r²SCAN on HSE06 geometries gives a defect pair of F at the O position and Sc at the Hf position in m-HfO2 (charge +1, spin 1/2, on the O site with 3 Hf at a mean 2.08 Å, about C1 symmetry, nucleus: O with 3 Hf at 2.04 to 2.15 Å, 2.71 Å from the atom with the most spin) (remark: in a test radical the isotropic part was over 25% off the all-electron value) a ¹⁷O Fermi contact term of -12.6 MHz and a ¹⁷O anisotropic HFCC A_aniso (A∥ = A_iso + 2A_aniso) of -12.8 MHz. DFT-HSE06 predicts that a defect pair of Ga at the Al position and a missing O atom in alpha-Al2O3 (charge -1, spin 1/2, about C1 symmetry, nucleus: O with 4 Al at 1.83 to 2.00 Å, 2.9 Å from the atom with the most spin) has a ¹⁷O Fermi contact term of -38.1 MHz, a ¹⁷O anisotropic HFCC A_aniso (A∥ = A_iso + 2A_aniso) of -4.02 MHz, a ¹⁷O nuclear quadrupole coupling e²Qq/h of 2.26 MHz, an asymmetry parameter η of 0.55, a Voronoi spin population of the atom of 0.031 electrons and a l = 0 projected spin population in the atom's PAW sphere of 0.004 electrons. DFT-HSE06 predicts that Cl on O's site next to F on O's site in monoclinic ZrO2 in P21/c (charge -1, spin 1/2, on the O site with 3 Zr at a mean 2.09 Å and the O site with 3 Zr at a mean 2.09 Å, about C1 symmetry, nucleus: O with 4 Zr at 2.10 to 2.29 Å, 2.1 Å from the atom with the most spin) (remark: this charge is never the stable one) has a ¹⁷O Fermi contact term of 0.54 MHz, a ¹⁷O anisotropic HFCC A_aniso (A∥ = A_iso + 2A_aniso) of -6.72 MHz, a ¹⁷O nuclear quadrupole coupling e²Qq/h of 0.43 MHz, an asymmetry parameter η of 0.40, a Voronoi spin population of the atom of 0.073 electrons and a p-orbital spin population in the atom's PAW sphere of 0.017 electrons.